Simulation summary

crystal	case	theory	remark	result
In on Hf's site near the interface of amorphous HfO2 on amorphous InGa3Zn2O8	5.7 Å into the amorphous HfO2 from interface 1, at a site bonded to 7 O	HSE06	one site in one model; involves a charge at which the stack's own anions bond to each other; this method missed its lab check	Fermi level above the amorphous InGa$_3$Zn$_2$O$_8$ VBM at which charge states +1 and -1 have equal formation energy 1.67 eV; E$_C$ − E$_t$ (+1/-1, a-InGa$_3$Zn$_2$O$_8$) 1.19 eV; Fermi level above the amorphous HfO$_2$ VBM at which charge states +1 and -1 have equal formation energy 1.15 eV; E$_C$ − E$_t$ (+1/-1, a-HfO$_2$) 4.40 eV
O vacancy with 2 N in place of 2 O beside it near the interface of amorphous Al$_2$O$_3$ on amorphous InGa$_3$Zn$_2$O$_8$	0.3 Å into the amorphous InGa3Zn2O8 from interface 1	HSE06	one site in one model; involves a charge at which two N have bonded as N2 or its anion; includes a wider rearrangement of the stack; this method missed its lab check	Fermi level above the amorphous InGa$_3$Zn$_2$O$_8$ VBM at which charge states +5 and +3 have equal formation energy 2.02 eV